Calculated properties

According to HISS, Al substituting for Ni in MoNi2Cu [P4/mmm] (1 in 16) has a mean density of states in a window of roughly ±0.4 eV centred on EF of 0.424 states/eV per atom.